DFT results

formula; symmetry; case; method; remark; computed energy band gap [eV]; measured
ordered MgS0.5Te0.5; P3m1; -; HSE06; -; 2.39; -
Rb2N2O3Se2S; Pm; -; HSE06@PBE; -; 2.00; -
silver lead telluride Ag2PbTe3; Cc; -; LDA; -; 0.00; -
MgZnAsF; P3m1; P = 6 GPa; PBEsol; -; 0.49; -
In2SeS; R3m; -; optB88-vdW; -; 0.29; -
Hf4CN3; I4/mmm; P = 16 GPa; LAK; -; 0.00; -
Sn4NF4Cl; Cm; -; rVV10; -; 1.73; -
Te2TiO6; P21/c; -; PBEsol; -; 2.82; -
tantalum tin sulfide TaSnS2; P63/mmc; ε_biax = +1% in the (0001) plane; PBEsol; -; 0.00; unstrained TaSnS2 (P63/mmc): band gap = 0 eV (a metal, no gap)
SnZnGe2N4; Cm; -; GLLB-SC; -; 0.81; -
titanium niobium carbide Ti3NbC4; P-43m; ε_[110] = -2%, uniaxial; r2SCAN; -; 0.00; -
SbBr3; C2/m; -; PBE+D3(BJ); -; 2.19; -
RhCo intermetallic; R-3m; (11-20) biaxial strain, ε∥ = -3%, ε⊥ = 0; PBEsol; -; 0.00; -
sodium niobium sulfide NaNbS2; P63/mmc; using the NaNbSe2 cell parameters; SCAN; -; 0.58; -
HfZr4O10; I4/m; +0.5% biaxial strain in the (100) plane; HSE06; -; 4.91; -
niobium platinum selenide NbPtSe4; P2/m; P = 8 GPa; LDA; -; 0.00; -
cadmium mercury zinc sulfide Cd2HgZnS4; P3m1; P3m1 ordering, 30% unlike pairs; GLLB-SC; -; 1.57; -
copper oxide Cu2O; Pn-3m; -; GW (G0W0@PBE); doubtful: the result may have an error that comes from the set-up or the analysis; 0.80; band gap = 2.17 eV
α-quartz SiO2; P3121; -; HSE06@PBE; -; 7.67; band gap = 9.0 eV (quartz, approximate)
Ga3Al2P2Sb3; R3m; using the Ga3Al2As2Sb3 cell parameters; PBE; -; 0.00; -
vanadium tungsten oxide VWO5; Pmn21; ε_biax = +2.4% in the (001) plane; LDA; -; 0.00; -
ordered W0.25Mo0.75O3; Pm; -; vdW-DF-C09; -; 1.31; -
Rb3Ge3Br2ClI6; Cm; (001) biaxial strain, ε∥ = +1.5%, ε⊥ = 0; HSE06@PBE; -; 1.06; -
NaPO3; R-3c; +3% biaxial strain in the (0001) plane; HSE06@PBE; -; 5.48; -